Within PBEsol, Si substituting for Al in Fe7Al [I4/mmm] (1 in 4) is found to have a cell length a of 3.953 Å, a lattice parameter c of 11.22 Å, a mean dopant-site bond length (CN = 8) of 2.410 Å and a ΔV/V (per-atom volumes) of -0.850 %.